Calculated properties

formula	space group	functional	result
orthorhombic Ti<sub>4</sub>Zn<sub>3</sub>Sn	Pmma	r²SCAN	DOS at E<sub>F</sub> with SOC 0.46 per eV per atom
LaYPt	P4/nmm	r²SCAN	DOS at E<sub>F</sub> with SOC 1.10 per eV per atom; binding energy per atom relative to free atoms (SOC included) 5.27 eV atom⁻¹
cubic MgAg<sub>2</sub>Au	F-43m	r²SCAN	DOS at E<sub>F</sub> with SOC 0.28 per eV per atom
tetragonal ScZrAu<sub>2</sub>	P4/mmm	r²SCAN	DOS at E<sub>F</sub> with SOC 0.64 per eV per atom
rhombohedral Ca<sub>4</sub>TiTa<sub>3</sub>N<sub>8</sub>	R-3m	r²SCAN	DOS at E<sub>F</sub> with SOC 0.30 per eV per atom; binding energy per atom relative to free atoms (SOC included) 6.11 eV atom⁻¹
hexagonal Ni<sub>7</sub>Sn	P-6m2	r²SCAN	DOS at E<sub>F</sub> with SOC 1.25 per eV per atom
tetragonal HfV<sub>2</sub>	I4<sub>1</sub>22	r²SCAN	DOS at E<sub>F</sub> with SOC 1.24 per eV per atom; binding energy per atom relative to free atoms (SOC included) 5.07 eV atom⁻¹
Ir4PdGa5	P4/mmm	r²SCAN	DOS at E<sub>F</sub> with SOC 0.21 per eV per atom